compound & functional & remark & result \\
\hline
Fm-3m PbSe(111) on P-3m1 SrZn2As2(0001) & r2SCAN+rVV10 & - & work of separation 0.56 J/m²; shortest distance across 2.59 Å; interface dipole -0.46 eV \\
film of CaWO$_{4}$(001) on hexagonal CdSe(11$\bar{2}$0) & r2SCAN+rVV10 with HSE06 band edges & - & valence offset (film less substrate) -2.81 eV; conduction offset (film less substrate) 1.32 eV \\
GaP$_{0.125}$As$_{0.875}$/AlP$_{0.25}$As$_{0.75}$ grown on GaAs(001) & HSE06 + spin-orbit coupling & - & electron barrier from the first layer into the second -0.102 eV; hole barrier from the first layer into the second 0.642 eV; calculated first layer's gap 1.401 eV; calculated second layer's gap 1.941 eV \\
rhombohedral MoS$_{2}$(0001)/Ga$_{2}$AsP(112) [zincblende (110)] & r2SCAN+rVV10 & - & work of separation 0.26 J/m²; shortest distance across 3.44 Å; interface dipole 0.11 eV \\
ZrPt$_{3}$ deposited on Si(100) & r2SCAN with HSE06 band edges & this method failed its lab check & electron barrier 0.56 eV; hole barrier 0.56 eV \\
Pnma PbBr2(100) on Fm-3m Rb2PtCl6(110) & r2SCAN+rVV10 with HSE06 band edges & - & valence offset (film less substrate) 0.83 eV \\
LuPd(100)/Ba$_{3}$As$_{14}$(011) & r2SCAN+rVV10 & this method failed a lab check: work of separation & work of separation 2.60 J/m² \\
K$_{2}$Te(111)/LuNbO$_{4}$(110) & r2SCAN+rVV10 & - & work of separation 0.72 J/m²; shortest distance across 2.46 Å; interface dipole -1.09 eV \\
ZrRh$_{3}$(100) on top of NdB$_{3}$O$_{6}$(10$\bar{1}$) & r2SCAN+rVV10 with HSE06 band edges & this method failed a lab check: a barrier's change between two metals on one substrate; 4f levels left out & electron barrier 3.33 eV; hole barrier 4.12 eV \\
SnO$_{2}$(110) with a Pd(001) overlayer & r2SCAN+rVV10 with HSE06 band edges & - & electron barrier 0.19 eV \\
amorphous Sm0.9Ta0.1O1.6 on GaN & r2SCAN with hybrid band edges & a learned potential made the glass; this method failed a lab check: barrier for electrons; 4f levels left out & electron barrier 1.304 eV \\
film of FeS$_{2}$(100) on cubic ZnS(100) & r2SCAN+rVV10 with HSE06 band edges & - & valence offset (film less substrate) 0.10 eV; conduction offset (film less substrate) -1.07 eV \\